DFT results

compound & symmetry & system & method & remark & result \\
\hline
indium gallium zinc oxide & #160 & Nb$_{Ga}$ center, ordered model, charge +2, no free-carrier scattering, 1e20 defects/cm³ & HSE06 (partly with r2SCAN force constants) + T-matrix and Boltzmann transport & the same calculation in r2SCAN missed its lab check on dopants that give free carriers; the defect's scattering is probably a little low; the real, disordered material conducts heat much less well & average phonon-defect scattering rate at 0.5 THz 0.011 ns⁻¹; average phonon-defect scattering rate at 1 THz 0.17 ns⁻¹; average phonon-defect scattering rate at 1.5 THz 0.89 ns⁻¹; average phonon-defect scattering rate at 2 THz 3.3 ns⁻¹; average phonon-defect scattering rate at 3 THz 41 ns⁻¹; average phonon-defect scattering rate at 4 THz 55 ns⁻¹ \\
wurtzite-type Al$_{0.67}$Sc$_{0.33}$N(0001) capacitor with Ti-terminated TiN(111) electrodes at zero bias & - & 8 cation planes thick, ordered alloy with zigzag chains of the rarer cation, rock-salt TiN strained to fit the film, abrupt single-domain model, with 2/3 N added for each outermost cation at its top interface, polarized toward the top interface & PBEsol on r2SCAN+rVV10 geometries & the same calculation in HSE06 missed its lab check; the electrode is strained by up to 5.6% & electron Schottky barrier height with polarization pointing away from the interface 0.45 eV; Φ$_n$ (P pointing toward the interface) 1.47 eV; depth of the valence-band maximum below the electrode Fermi level (P away from the interface) 2.40 eV; Φ$_p$ (P pointing toward the interface) 1.38 eV \\
gaseous RhS2 & - & name: rhodium disulfide & ωB97M-V//ωB97X-D3(BJ) & not checked against measurements; unsure, as CCSD(T) disagrees; a ground state's spin is unsure; a species has a lower, rearranged form & IP_ad (cation rearranges during geometry optimization) 6.68 eV \\
bare Mo(110) versus AlN(0001), with NH$_2$ on three in four of the top Al atoms and NH$_3$ on the rest & - & initial uptake of MoCl5 with no inhibitor, precursor at 10 Pa & transition-state theory on optB88-vdW//r2SCAN+rVV10 (no better than guessing on published processes) & r2SCAN+rVV10 missed its lab check on sticking probabilities; first steps on ideal surfaces, not a film's selectivity; this approach missed its lab check on selectivity; uptake on AlN may be too low; uptake on Mo(110) may be too high & log10 of the uptake selectivity for Mo(110) over AlN (ratio of rates) at 250 °C 2.9; log10 of the uptake selectivity for Mo(110) over AlN (ratio of rates) at 400 °C 3.4; log10 of the uptake selectivity for Mo(110) over AlN (ratio of rates) at 550 °C 3.6 \\
amorphous In-Ga-Zn-O (In:Ga:Zn = 5:1:3) & - & Zn atom (neighbours O at 1.97, 2.04, 2.06 and 2.25 Å; H at 1.66 Å; nearest metal Zn at 2.98 Å; 1.66 Å from the defect) at interstitial H (charge -1; as H on metal; nearest metals Zn at 1.7 Å, Ga at 1.7 Å, Zn at 2.8 Å, Zn at 2.9 Å and Ga at 3.1 Å) & LAK ΔSCF on r2SCAN geometries & not checked against measurements; a learned potential made the glass; usually not the lowest form at this charge; includes a lasting rearrangement of the glass; without the cell's charged background, about 0.2 eV higher per unit of positive charge & ΔBE(Zn 2p) relative to the Zn mean in the defect-free film -0.18 eV \\
amorphous Ga$_2$O$_3$ & - & O atom (bonded to 3 Ga at 1.86 to 2.09 Å), defect-free, quenched sample 1 & HSE06 on r2SCAN geometries & such values missed their lab check; a learned potential made the glass; the sign means little, as η is near 1 & C_Q (e²qQ/h) of ¹⁷O -4.97 MHz \\
Mo((CH3)3CN)2(N(CH3)2)2 adsorbed on Mo(110) precovered with 24.0 B per nm² & - & 1.75 nm² cell & rev-vdW-DF2 & this method missed its lab check on clean surfaces; the search may have missed a lower arrangement of the layer; it binds differently on the clean surface & change in E$_{ads}$ with respect to the pristine surface (positive = less strongly bound) 0.75 eV \\
hafnium monosilicide & #62 & C$_{Si}$ center & RPBE + defect scattering theory & not checked against measurements; only the initial slope, as a whole at.% may add far less; spin-orbit coupling would change it & orientationally averaged specific residual resistivity (dilute limit) 17.1 μΩ cm per at.% \\
RuAl(110) (clean surface) & - & C atom (in C4H9S; bonded to 2 H, C and S) of reacted BuSH (split into C4H9S (on Ru) and H (on Ru)), coverage 1.00 per nm² & RPBE ΔSCF on r2SCAN+rVV10 geometries & not checked against measurements; other products may be lower & core-level C 1s binding-energy shift (relative to C bonded to 2 H, C and S in gaseous BuSH, after adding the adsorbate-free surface's work function) -2.14 eV \\
sphalerite-structure GaN:(Mg,Zr) with 4.17 at.% Mg and 4.17 at.% Zr relative to all cations & - & stress-free, one quasi-random Ga44Mg2Zr2N48 cell & r2SCAN+rVV10 & - & effective coordination number of Ga 4.0; mean bond distance of Ga to its bonded neighbours 1.948 angstrom; effective coordination number of Zr 4.0; mean bond distance of Zr to its bonded neighbours 2.054 angstrom; effective coordination number of Mg 4.0; mean bond distance of Mg to its bonded neighbours 2.037 angstrom \\
Hf(NMe2)4 adsorbed on amorphous HfO2 with 6.7 OH per nm² & - & coverage 0.84 per nm², intact & ωB97M-V//r2SCAN+rVV10 & not checked against measurements; one small patch, and a learned potential made the glass; at best metastable, as a reacted form is lower in r2SCAN+rVV10; a bond of the surface opens & binding energy to the surface (negative if bound) -2.24 eV \\
the gas-phase reaction CoCp(C2H4)(CO) → CoCp(C2H4) + CO & - & - & r2SCAN-D4//PBE0-D3(BJ) & this method missed its lab check & bond dissociation enthalpy at 298 K 177.2 kJ/mol \\
Lu3Ru & Pnma & r2SCAN structure, axes c < a < b & DFT-r2SCAN & - & Fermi velocity averaged over the Fermi surface 2.82 ×10⁵ m/s \\
amorphous In-Ga-Zn oxide (In:Ga:Zn = 4:2:3) & - & O atom (bonded to 2 In and 1 Ga at 1.82 to 2.11 Å), defect-free, quenched sample 2 & r2SCAN with semicore states & such values missed their lab check; a learned potential made the glass & C_Q (e²qQ/h) of ¹⁷O 3.99 MHz \\
gaseous PhOMe & - & name: anisole & PBE0-D3(BJ)//ωB97X-D3(BJ) & not checked against measurements; the ion is at best metastable & EA_ad (anion is a loosely bound fragment complex) -0.35 eV; vertical detachment energy of the anion (weakly bound fragments) 2.37 eV \\
bare Cu(111) vs. a-SiO$_2$ (4.1 OH/nm²) & - & initial uptake of (cyclopentadienyl)tris(dimethylamido)hafnium after the inhibitor trichloro(propyl)silane (100 Pa; a full layer wherever it stays), precursor at 10 Pa & transition-state theory on rev-vdW-DF2//r2SCAN+rVV10 (no better than guessing on published processes) & this method missed its lab check on sticking probabilities; first steps on ideal surfaces, not a film's selectivity; one patch of a glass that a learned potential made; the slab has a lower form; this approach missed its lab check on selectivity; uptake on Cu(111) is rough & log10 of the uptake selectivity for Cu(111) over SiO$_2$ (ratio of rates) at 150 °C -1.6; log10 of the uptake selectivity for Cu(111) over SiO$_2$ (ratio of rates) at 250 °C -2.5; log10 of the uptake selectivity for Cu(111) over SiO$_2$ (ratio of rates) at 350 °C -3.1 \\
amorphous In-Ga-Zn-O (In:Ga:Zn = 1:1:2) & - & O vacancy (charge +1; the missing O was bonded to 1 Ga and 3 Zn; nearest metals Ga at 1.8 Å, Zn at 2.1 Å, Zn at 2.2 Å, Zn at 2.2 Å and In at 2.9 Å) & DFT-HSE06 & not checked against measurements; a learned potential made the glass; it may ionize in a larger cell & energy of charge state q minus the mean energy of states q−1 and q+1 (q is never stable when positive) 1.06 eV \\
reaction Mo((CH3)3CNH)((CH3)3CN)(NH)* → Mo((CH3)3CN)(NH)* + (CH3)3CNH* on Mo/N-terminated β-Mo2N(001) & - & - & optB88-vdW//rev-vdW-DF2 & this method puts whole depositions too far uphill; the program warned about an electronic state & reaction energy relative to isolated adsorbed species, without coadsorbate interactions 0.03 eV \\
amorphous SiO$_2$ film surface with an areal OH density of 4.1/nm² & - & reaction O-H* + Ru(acac)2(CO)2 → O-Ru(acac)(CO)2* + Hacac (Ru(acac)2(CO)2 = bis(acetylacetonato)dicarbonylruthenium) at a full inhibitor layer of (dimethylamino)trimethylsilane (bound by SiMe3(NMe2) + H* → SiC3H9* + C2H7N; 2.8 per nm²), 1.45 nm² cell & optB88-vdW//r2SCAN+rVV10 & not checked against measurements; from a constrained structure, not a true saddle; one patch of a glass that a learned potential made; the slab has a lower form & transition-state energy relative to the separated reactants 2.94 eV; barrier height measured from the adsorbed state 4.10 eV; TS energy on the inhibited surface relative to that on the uninhibited surface, each at its best site 3.46 eV \\
gaseous ZrF3⁺ & - & singlet, cation of: zirconium trifluoride & ωB97X-D3(BJ) & - & Hirshfeld charge on Zr 1.52 e; charge on each fluorine atom by Hirshfeld partitioning -0.17 e \\
SiCl$_3$F adsorbate on a Mo/Si-terminated (110) slab of tetragonal MoSi$_2$ & - & - & rev-vdW-DF2 & this method missed its lab check & ΔE$_{ads}$ (negative for stable adsorption) -1.79 eV; formation energy ΔE$_f$ with respect to gaseous HF, SiH$_4$, HCl and H$_2$ -5.43 eV \\
reaction Ir(EtCp)(chd)* + O* → Ir(cyclo[CH2CHCHCHCHCH])(EtCp)* + OH* on Ir(111) & - & chd: 1,3-cyclohexadiene & rev-vdW-DF2 & this method puts whole depositions too far uphill & reaction energy relative to isolated adsorbed species, without coadsorbate interactions -2.41 eV \\
NHN adsorbed on W(110) & - & - & r2SCAN+rVV10//rev-vdW-DF2 & the same calculation in rev-vdW-DF2 missed its lab check & formation energy ΔE$_f$ with respect to gaseous NH$_3$ and H$_2$ -0.39 eV \\
bare Si(100), with buckled dimers (p(2×2)) versus dried amorphous SiO2, with strained, exposed Si and 1.4 free OH per nm² & - & initial uptake of SiH4 with no inhibitor, precursor at 10 Pa & transition-state theory on HSE06-D3(BJ)//r2SCAN+rVV10 (no better than guessing on published processes) & r2SCAN+rVV10 missed its lab check on sticking probabilities; first steps on ideal surfaces, not a film's selectivity; one patch of a glass that a learned potential made; the limits are for a further step that takes 1 s or no time; the slab has a lower form; this approach missed its lab check on selectivity & lower bound on log10 of the ratio of the uptake rate on bare Si to that on dried SiO$_2$ at 400 °C 2.4; lower bound on log10 of the ratio of the uptake rate on bare Si to that on dried SiO$_2$ at 500 °C 2.0; lower bound on log10 of the ratio of the uptake rate on bare Si to that on dried SiO$_2$ at 600 °C 1.0; upper limit at 400 °C of the common logarithm of the rate of uptake on the bare silicon surface normalized to that on dried SiO$_2$ 4.3; upper limit at 500 °C of the common logarithm of the rate of uptake on the bare silicon surface normalized to that on dried SiO$_2$ 5.4; upper limit at 600 °C of the common logarithm of the rate of uptake on the bare silicon surface normalized to that on dried SiO$_2$ 5.4 \\
Ni3Al4 & Ia-3d & - & r2SCAN+rVV10//rev-vdW-DF2 & - & formation energy per atom -0.64 eV per atom \\
the gas-phase dissociative electron attachment e⁻ + Ta(O)H(OiPr)2 → TaO(OiPr)2 + H⁻ & - & - & r2SCAN-D4//ωB97X-D3(BJ) & not checked against measurements & 0 K thermochemical threshold energy 2.74 eV \\
CuAl$_2$(001) surface reaction AlI$_3$* → AlI$_2$* + I* (θ phase, Al-terminated slab, 21.9 at./nm² of preadsorbed Cu) & - & 1.46 nm² cell & RPBE//rev-vdW-DF2 & the layer has a lower arrangement that the search missed; the surface itself rearranges; the layer rearranges into a lower form than its reference; the layer is metastable; no saddle was found on the path; a reactant or product has no intact minimum; further bonds break past the saddle & peak energy of the proposed reaction pathway with respect to the gaseous reactant -0.68 eV \\
TiCl$_4$(PH$_3$) → TiCl$_3$(PH$_3$) + Cl (gas phase) & - & - & PBE0-D3(BJ)//ωB97X-D3(BJ) & not checked against measurements & 0 K bond dissociation energy 3.27 eV \\
gaseous 1,2,4,5-C6H2F4 & - & name: 1,2,4,5-tetrafluorobenzene & ωB97M-V//ωB97X-D3(BJ) & the ion is at best metastable & C 2p character of the excess-electron orbital in the relaxed anion 80 %; C 2s character of the excess-electron orbital in the relaxed anion 4 %; contribution from outside the free atoms' occupied shells to the extra electron's orbital in the optimised anion 10 %; rms radius of the anion orbital holding the extra electron after geometry relaxation 2.2 angstrom \\
gas-phase reaction HfF4(PMe3) → HfF4 + PMe3 & - & - & ωB97M(2)//PBE0-D3(BJ) & not checked against measurements & bond dissociation enthalpy at 298 K 88.1 kJ/mol \\
an isolated pair of neutral Na and Ti atoms & - & lowest electronic state found, positive if the Ti end is positive & scalar-relativistic r2SCAN & - & dipole moment with the atoms 0.125 Å apart -0.77 D; dipole moment with the atoms 0.15 Å apart -0.44 D; dipole moment with the atoms 0.2 Å apart -3.35 D; dipole moment with the atoms 0.25 Å apart -3.75 D; dipole moment with the atoms 0.3 Å apart 3.74 D; dipole moment with the atoms 0.35 Å apart 4.05 D \\
monoclinic zirconia & - & H$_{i}$–H$_{i}$ pair, charge 0 & DFT-r2SCAN & - & q$_{Bader}$(Zr) for one atom 2.1 Å from the defect center 2.64 e; q$_{Bader}$(O) for one atom 2.1 Å from the defect center -1.30 e; average Bader charge of 3 O atoms 2.2 Å from the defect center -1.32 e; q$_{Bader}$(O) for one atom 2.3 Å from the defect center -1.30 e; q$_{Bader}$(O) for one atom 2.6 Å from the defect center -1.36 e; q$_{Bader}$(Zr) for one atom 2.7 Å from the defect center 2.65 e \\